Q: What does r2SCAN+rVV10 on rescaled rev-vdW-DF2 geometries give for Ru-substituted NiAl(100) (Al-terminated, one Al → Ru, site depth 2.9 Å) (remark: the same calculation in rev-vdW-DF2 missed its lab check on pure metals)?
A: The segregation energy (from the like site 5.7 Å deep, negative if this site is favored) is -0.68 eV.

Task: estimate the HSE06 on r2SCAN geometries (VASP) result for the N-on-Si substitutional defect at the (0001)-plane I3 (T2) SF in Si in P6₃/mmc (charge +1) (remark: not checked against measurements).
Answer: segregation energy (on the site nearest the fault plane, negative if bound) -0.026 eV and segregation energy (on the site near the fault that is lowest in r2SCAN, but not in this method, negative if bound) -0.020 eV

Q: What does DFT-r2SCAN give for interstitial lithium at a (0001) single Shockley-type stacking fault, (4,2) in Zhdanov notation, in SiC in P6₃mc (6H polytype, Zhdanov numbers counted towards the Si face, charge +1) (remark: not checked against measurements)?
A: The segregation energy (on the lowest site near the fault's middle, negative if bound, from the side of the polar fault on which the guest's energy is lower) is 0.000 eV.

Task: estimate the DFT-r2SCAN result for the Zr vacancy at the cation-centered (111) coherent twin boundary in ZrN in Fm-3m (remark: not checked against measurements; the reference site may not be converged).
Answer: segregation energy (on the site nearest the fault plane, negative if bound) 1.006 eV and segregation energy (on the lowest site near the fault, negative if bound) 0.249 eV